DFT results

CsZr3Se6 (Cm) | r2SCAN meta-GGA | magnetic moment 0.0 μB/atom
TaMo5HTe8(10-12) slab (P31) | r2SCAN meta-GGA | surface energy 0.4 J m-2
Li3Hf6N8 (P-3m1) | r2SCAN meta-GGA | shear modulus 120 GPa | elastic modulus (E) 293 GPa
La2GaAlO6 (R-3) | DD-RSH-CAM with spin-orbit coupling | theoretical minimum direct energy gap less the fundamental gap with the dielectric-dependent range-separated hybrid DD-RSH-CAM 0.03 eV
Ac2SbN (P4/nmm) | HSE06 hybrid DFT | theoretical band gap 0.4 eV
kesterite-type Cu2ZnSiTe4 | r²SCAN+rVV10 | formation energy from the elements -0.2 eV/atom
ZnTeO4 (P4/m) | r2SCAN meta-GGA | formation energy from the elements -1.2 eV/atom
Co8Pt3 (C2/m) | r2SCAN meta-GGA | lowest antisite pair formation energy 0.17 eV
TlLaO3 (P63cm) | r2SCAN meta-GGA | K_0 124 GPa
CuAl2SiO6 (P1) | r²SCAN+U | formation energy from the elements -2.7 eV/atom
YCu2ScTe4 (P3m1), H_i | the study of a defect (r²SCAN, against HSE06's band edges) | E_f(defect) at E_F = (E_V + E_C)/2 for the most favorable chemical potentials 1.39 eV
Ca7AgW8O32 (P-4) | r²SCAN+U+rVV10 | volume 13 Å³ per atom
hafnium zirconate (P21) | HSE06 hybrid DFT | theoretical minimum direct band gap 5.84 eV
Ba2NdSbO6 (R-3) | HSE06 hybrid DFT (remark: 4f levels left out) | theoretical band gap 5.7 eV
diplatinum silicide (I4/mmm) | r2SCAN meta-GGA | magnetic moment 0.0 μB/atom
In2Mo5O10 (C2/m), ISPIN = 1 | r2SCAN meta-GGA | mass density 7.23 g cm⁻³ | atomisation energy per atom 5.36 eV/atom | electronic density of states at the Fermi level N(E_F) 0.471 per eV per atom
BaSrC3 (P-1) | HSE06 hybrid DFT | theoretical band gap 1.1 eV
Cs3CuU4V4O24 (P1) | r2SCAN meta-GGA | volume 17 Å³ per atom
NaIn7Sb7 (P3m1) | r²SCAN+rVV10 | elongation of the equilibrium morphology 1 | degree of flatness of the equilibrium particle shape 1.15 | ⟨γ⟩_Wulff 0.53 J m-2 | nanoparticle formation energy (size 5 nm) -0.074 eV/atom | equilibrium crystal shape (ECS) sphericity Ψ 0.86
LuHfTaO6 (P212121) | HSE06 hybrid DFT | static ε_r 25
CsScSe2 (C2/c), As on Se's site | r²SCAN, against HSE06's band edges | defect donor level below the conduction band edge 2.47 eV | acceptor level above the VBM 1.75 eV | trap depth of the deepest defect level, relative to the nearest band edge 1.56 eV | acceptor PL peak energy 1.26 eV | classical energy barrier to non-radiative capture at the defect 0.81 eV
NaCa3GaSb2Te2 (P21/c) | r2SCAN meta-GGA | magnetic moment 0.0 μB/atom
Ag3AuIn2(SO4)6 (P-1) | r²SCANh | volume 14 Å³ per atom
Co4Sc3GaCr4O16(001) slab (P2) | r2SCAN meta-GGA | surface energy 1.4 J m-2
TiVRu2 (Fm-3m) | r2SCAN meta-GGA | magnetic moment 0.0 μB/atom
NaZn3GaSe5 (P212121) | r2SCAN meta-GGA | shear modulus 26 GPa | elastic modulus (E) 66 GPa
YPaAs2 (R-3m) | r2SCAN meta-GGA | magnetic moment 0.0 μB/atom
FrMgSb (P4/nmm) | r2SCAN meta-GGA | mass density 5.38 g cm⁻³ | E_hull (compound itself excluded from the hull) -127 meV/atom
KMo4Se2S6 (P-1) | r2SCAN meta-GGA | K_0 37 GPa
CuSi2P3(13-3) slab (Cc) | r2SCAN meta-GGA | surface energy 1.0 J m-2
In2TeSe4(100) slab (I4/m) | r²SCAN+rVV10 | surface energy 0.4 J m-2
Zr2TeO6 (P21/c) | TASK | theoretical TASK band gap indirectness (E_dir − E_g) 0.16 eV